formula, space group, system, functional, remark, result
(103) BeSb2Si surface, No. 122, -, r²SCAN+rVV10, may be polar, E_surf 1.05 J m⁻²
K2NaPO4, Pnma, -, HSE06 hybrid DFT, -, calculated band gap 6.09 eV
gamma-FeLiO2, -, temperature: 300, Boltzmann equation in r²SCAN+U, -, "mean phonon Γ/ω (r2SCAN+U, 300 K) 8.1 %"
dysprosium aluminum boride (DyAlB4), No. 65, -, "phonons alone in PBEsol, at 300 K", -, electron mean free path at 300 K 24.0 nm
ZnN2O2F4, P21/c, -, BSE on r²SCAN, -, N K-edge linear dichroism 23.47 Mb; E_CBM − E_peak for the first N K-edge XANES peak (BSE) 6.6 eV
Hf3ZrO8, I-42m, -, Boltzmann equation in r²SCAN, -, "off-diagonal fraction κOD/κL at 300 K (BTE, r2SCAN) 26.00 %; max-to-min anisotropy ratio of the phonon thermal conductivity at 300 K from r²SCAN BTE calculations 1.14; lowest directional κL at 300 K (r2SCAN, phonon BTE) 2.87 W/mK; mean phonon Γ/ω at 300 K (r2SCAN BTE) 7.30 %; directionally averaged lattice thermal conductivity κL at 300 K from the r2SCAN phonon BTE 3.13 W/mK"
BaSr2Hf6N9, P-31m, "wavelength: 633, thickness: 10", DFT (PBEsol), -, reflectance contrast between polarisations at 633 nm 7 points; ⟨σ_abs⟩/V over the 400–700 nm band for a small sphere in H₂O 8.3 μm² per μm³; ⟨σ_abs⟩/V over the 700–1350 nm band for a small sphere in H₂O 28.5 μm² per μm³; mean imaginary relative permittivity ε″ due to interband transitions in the 800–2500 nm range 1.8
NO2Zr5, No. 15, -, r2SCAN meta-GGA, -, E_form -1.94 eV per atom